AgBiTi2O6 in #26 by optB86b-vdW -> volumetric mass density 7.20 g/cm^3, energy relative to competing phases 17 meV per atom
SnICl in #156 by r2SCAN -> volumetric mass density 4.21 g/cm^3, energy relative to competing phases 52 meV per atom, cohesion energy 2.73 eV atom⁻¹
HfTaZnGa4Si in Pmm2 by r2SCAN -> volumetric mass density 9.64 g/cm^3, energy relative to competing phases 65 meV per atom, cohesion energy 4.28 eV atom⁻¹, total DOS at the Fermi energy 0.14 per eV per atom
ThRu4Sb12 in #204 by r2SCAN -> volumetric mass density 8.61 g/cm^3, energy relative to competing phases -11 meV per atom, cohesion energy 4.00 eV atom⁻¹
K2MgHgCdTe4 in #23 by r²SCAN+rVV10 -> volumetric mass density 4.95 g/cm^3, energy relative to competing phases 22 meV per atom, cohesion energy 2.57 eV atom⁻¹
ScIr3H in Pm-3m by SCAN -> volumetric mass density 16.89 g/cm^3, total DOS at the Fermi energy 0.49 per eV per atom
Na3Cu3SeS2 in #63 by r²SCAN+rVV10 -> volumetric mass density 3.40 g/cm^3, energy relative to competing phases 109 meV per atom, cohesion energy 3.42 eV atom⁻¹
K2NiF5 in #19 by r²SCAN+U -> volumetric mass density 3.38 g/cm^3, energy relative to competing phases 11 meV per atom
CrIr2V3O12 in #35 by r²SCAN+U -> volumetric mass density 7.11 g/cm^3, energy relative to competing phases 42 meV per atom, total DOS at the Fermi energy 0.15 per eV per atom
Ac2CuO4 in #139 by r²SCAN+U -> volumetric mass density 9.44 g/cm^3, energy relative to competing phases -22 meV per atom
La2Sc2Sb3Te in #166 by r2SCAN -> volumetric mass density 5.96 g/cm^3, energy relative to competing phases 36 meV per atom, cohesion energy 4.62 eV atom⁻¹, total DOS at the Fermi energy 0.28 per eV per atom
NdCdPO in P4/nmm by r2SCAN -> volumetric mass density 6.52 g/cm^3, energy relative to competing phases 11 meV per atom
Ca3Cr2Si3O12 in Ia-3d by r²SCAN+U -> volumetric mass density 3.84 g/cm^3, energy relative to competing phases -31 meV per atom [expt.: density = 3.895 g/cm³ (uvarovite)]
Cs4MgSb2 in R-3m by r²SCAN+rVV10 -> volumetric mass density 3.43 g/cm^3, energy relative to competing phases 91 meV per atom, cohesion energy 2.07 eV atom⁻¹
NaSc2S3 in #164 by r²SCAN+rVV10 -> volumetric mass density 3.05 g/cm^3, energy relative to competing phases 2 meV per atom, cohesion energy 5.21 eV atom⁻¹, total DOS at the Fermi energy 0.27 per eV per atom
CsZnP in Cmce by r²SCAN+rVV10 -> volumetric mass density 4.30 g/cm^3, energy relative to competing phases -87 meV per atom, cohesion energy 2.56 eV atom⁻¹
Mg6SnO3 in P-3m1 by r2SCAN -> volumetric mass density 3.58 g/cm^3, energy relative to competing phases 212 meV per atom, cohesion energy 3.85 eV atom⁻¹, total DOS at the Fermi energy 0.16 per eV per atom
HfTa6Fe8Sb7 in R3 by r2SCAN -> volumetric mass density 11.44 g/cm^3, energy relative to competing phases 75 meV per atom, cohesion energy 5.10 eV atom⁻¹
YRuIrSn in #216 by PBEsol -> volumetric mass density 11.88 g/cm^3, energy relative to competing phases 166 meV per atom, total DOS at the Fermi energy 0.09 per eV per atom
Ru3OsSi4 in #229 by r2SCAN -> volumetric mass density 10.11 g/cm^3, energy relative to competing phases 22 meV per atom, cohesion energy 6.28 eV atom⁻¹, total DOS at the Fermi energy 0.12 per eV per atom
Sr3Pd2Cu4As6 in #119 by r2SCAN -> volumetric mass density 6.80 g/cm^3, energy relative to competing phases 16 meV per atom, cohesion energy 3.77 eV atom⁻¹, total DOS at the Fermi energy 0.24 per eV per atom
AgThNTe in #129 by r2SCAN -> volumetric mass density 9.01 g/cm^3, energy relative to competing phases -3 meV per atom, cohesion energy 5.31 eV atom⁻¹
Hf3Ru3GeAs2 in P-62m by r2SCAN -> volumetric mass density 12.16 g/cm^3, cohesion energy 6.15 eV atom⁻¹, total DOS at the Fermi energy 0.447 per eV per atom
Pd4Zn2As in #123 by r2SCAN -> volumetric mass density 9.83 g/cm^3, energy relative to competing phases 51 meV per atom, cohesion energy 3.62 eV atom⁻¹, total DOS at the Fermi energy 0.31 per eV per atom
Pt2TiO6 in #60 by r²SCAN+U -> volumetric mass density 9.28 g/cm^3, energy relative to competing phases 33 meV per atom
LiIn3AlAs3Se2 in #44 by r²SCAN+rVV10 -> volumetric mass density 4.87 g/cm^3, energy relative to competing phases 43 meV per atom, cohesion energy 3.46 eV atom⁻¹
Pd4H3 in R-3m by rev-vdW-DF2 -> volumetric mass density 10.54 g/cm^3, energy relative to competing phases 17 meV per atom, total DOS at the Fermi energy 0.26 per eV per atom
LiMgTaO3 in Imm2 by r²SCAN+rVV10 -> volumetric mass density 7.65 g/cm^3, energy relative to competing phases 284 meV per atom, cohesion energy 5.87 eV atom⁻¹, total DOS at the Fermi energy 0.14 per eV per atom
TlScS2 in #194 by r2SCAN -> volumetric mass density 5.61 g/cm^3, energy relative to competing phases -20 meV per atom, cohesion energy 4.60 eV atom⁻¹
Ni2FeS3 in #62 by r2SCAN -> volumetric mass density 5.20 g/cm^3, energy relative to competing phases 33 meV per atom, cohesion energy 4.28 eV atom⁻¹, total DOS at the Fermi energy 0.10 per eV per atom
Ba2ZrTeO6 in #225 by r2SCAN -> volumetric mass density 6.32 g/cm^3, energy relative to competing phases 151 meV per atom, cohesion energy 5.60 eV atom⁻¹
Li4YMg12Al12 in #217 by r2SCAN -> volumetric mass density 2.15 g/cm^3, energy relative to competing phases 2 meV per atom, cohesion energy 2.68 eV atom⁻¹, total DOS at the Fermi energy 0.32 per eV per atom